Simulation summary

| formula | space group | case | method | result |
|---|---|---|---|---|
| Nb2CN | Imm2 | (100) surface, 9.0 Å film | DFT-PBEsol | calculated bandgap 0.00 eV |
| ordered Zr0.75Ti0.25Li | I4mm, #107 | - | PET-OMat-S (machine-learned potential) | B0 28 GPa |